Calculated properties

| Formula | System | Theory | Remark | ΔE_r (each adsorbed species calculated separately) [eV] |
|---|---|---|---|---|
| reaction Ir(EtCp)(chd)* + H* → Ir(chd)* + EtCpH* on Ir(211) | EtCpH: 1-ethylcyclopentadiene, chd: 1,3-cyclohexadiene | rev-vdW-DF2 | this method puts whole depositions too far uphill; an adsorbate's ring lies on the surface, and has nearly left its metal | -1.08 |